DFT results

Crystal & Space group & Functional & Result \\
\hline
BiIn3S2Te4 & R3m & r²SCAN+D3(BJ) & density of states within about 0.2 eV of the Fermi level 0.136 states/eV per atom \\
Ag2 Al1 B1 S4 & I4̄ & DFT-r2SCAN & formation energy -0.6 eV per atom \\